Calculated properties

| crystal | symmetry | case | method | remark | result |
|---|---|---|---|---|---|
| 4H-carborundum | P63mc, #186 | Ta at the Si position (TaSi), 4H polytype, charge 0, spin 1/2, on the quasi-cubic site of Si, about C1 symmetry, nucleus: Ta with 5 C at 2.02 to 2.92 Å, part of the defect and with the most spin | r2SCAN on HSE06 geometries | transition-metal guests' couplings missed their lab check; not fully relaxed; the orbital term is left out, and may be large; the isotropic part lacks core polarization; in a test radical the isotropic part was over 25% off the all-electron value | axial ¹⁸¹Ta hyperfine coupling b (A∥ = a + 2b) -36.2 MHz |
| HfZrO4 | Pc | W on Hf's site next to interstitial H, net spin 1 μB at charge -2 and 0 μB at charge -3, in a metastable form at charge -3 | HISS | such values missed their lab check | vertical photoionization energy (electron release from charge -3) 1.28 eV |
| 2H-moly disulfide | - | W-C pair (WMo–CS), 2H polytype, at the measured lattice, charge 0, atom: W with 1 C at 2.02 Å and 5 S at 2.40 to 2.44 Å, part of the defect | PBEsol ΔSCF on r2SCAN geometries | such values missed their lab check, which had only other elements | core-level W 4f binding-energy shift (relative to W on Mo's site at charge 0) -0.18 eV |
| alpha-quartz silicon(IV) oxide | - | Cu-C pair (Cu_i–C_O), total spin moment of 1 μB in the -2 charge state and 0 μB in the -3 charge state, with a metastable structure in the -2 charge state | HISS | one charge is never the lowest (negative U); an unsure charge correction; such values missed their lab check | emission width at 0 K (electron capture at charge -2) 0.69 eV; emission width at 0 K (hole capture at charge -3) 0.68 eV |
| zinc-blende BP | F-43m | interstitial F, charge +1 | r2SCAN + T-matrix | not checked against measurements; rough, as an atom is too loosely held to be harmonic; its structure depends on the supercell's size | lowest resonant phonon-scattering frequency (sharp or broad, from the scattering phase shifts) 0.94 THz |
| cubic diamond (carbon) | - | Al in an interstitial position (Al_i), in the q = -1 charge state | HSE06 (partly with r2SCAN force constants) + T-matrix | not checked against measurements; from a small supercell, whose images affect the defect strongly | lowest resonant phonon-scattering frequency (sharp or broad, from the scattering phase shifts) 10 THz |
| reaction Si2H6* → 2 SiH3* on Si-terminated tetragonal MoSi2(112) precovered with 4.0 N(CH3)2 per nm² | - | cell cross-section 1.24 nm^2 | harmonic transition-state theory on r2SCAN+rVV10//rev-vdW-DF2 | the same calculation in rev-vdW-DF2 missed its lab check on clean surfaces' barriers; an adsorbed state may be short-lived; the barrier may be too high, as the path starts above the reactants' lowest state | log10 of the backward rate constant in s⁻¹ (300 °C, per site at unit coverages) -3.0 |
| orthorhombic (Pca2_1) HfO2(001) ferroelectric capacitor with Ti-terminated TiN(111) electrodes at zero bias | - | film: 10 cation layers, electrodes: rock-salt TiN strained to film, model: abrupt and single-domain, P reference: cubic fluorite, layer numbering: from the interface P points away from | r2SCAN+rVV10 | not checked against measurements | mean cation Bader charge in cation plane 7 2.66 e; mean cation Bader charge in cation plane 8 2.65 e; mean cation Bader charge in cation plane 9 2.64 e; mean cation Bader charge in cation plane 10 1.89 e |